Simulation summary

A (1 0 1)-oriented surface of Fe₄Pt₅Ni (space group #123) (10.6 Å thick layer) was studied in HSE (remark: doubtful: the cells may be in different spin or electronic states, so their differences needn't come from the stated change), where its maximum spin magnetic moment on a single atom equals 3.638 μB.
Within PBEsol+SOC, a (1 0 0)-oriented surface of Mn₂Fe₅Al (space group #139) (3.9 Å thick layer) (remark: doubtful) is found to have a specific surface energy of 2.81 J m⁻².